Computed values

Within PBEsol on r2SCAN geometries, the prismatic SF lying in the (11-20) plane of GaAs [P63mc] (fault vector 1/2[1-101]) (remark: not checked against measurements) is found to have a fault energy of 409 mJ/m².
The intrinsic stacking fault on (111) in GaP [F-43m] (under 2% compressive biaxial strain in the plane) was studied in r2SCAN meta-GGA (remark: not checked against measurements), where its fault energy equals 30.4 mJ/m².
The I2 stacking fault on (0001) in ZnO [P63mc] (under 2% compressive biaxial strain in the plane) was studied in r2SCAN meta-GGA (remark: not checked against measurements), where its fault energy equals 48.3 mJ/m².
The (6,2) DSSF on (0001) in SiC [P63mc] (4H structure, Zhdanov numbers read going to the Si-terminated face, 2×10²⁰ valence-band holes per cubic centimetre) was studied in HSE06 on r2SCAN geometries (remark: not checked against measurements), where its fault energy equals 10.5 mJ/m².
Within HSE06 on r2SCAN geometries, the inversion domain boundary described by Holt's model, with (10-10) boundary plane, in InN [P63mc] (translated along the interface relative to the ideal geometry) (remark: not checked against measurements; the cell has little or no gap) is found to have a fault energy of 2285 mJ/m².
Within LDA on r2SCAN geometries, the coherent twin boundary on (111) in ZnS [F-43m] (a rotation twin, under 3% compressive strain along the plane's normal, counting the work against that constant stress) (remark: not checked against measurements) is found to have a fault energy of 12.8 mJ/m².
Within r2SCAN meta-GGA, the coherent twin interface on the (111) plane in BN [F-43m] (rotational twin, out-of-plane strain of −3%, with the work done against the resulting stress, held constant, included) (remark: not checked against measurements) is found to have a fault energy of 160 mJ/m².
Within LDA on r2SCAN geometries, the (112) antiphase boundary in GaN [F-43m] (rigidly shifted along the boundary plane from the ideal structure, averaged over two inequivalent boundaries) (remark: not checked against measurements; the two boundaries charge each other, so it depends on their spacing) is found to have a fault energy of 3787 mJ/m².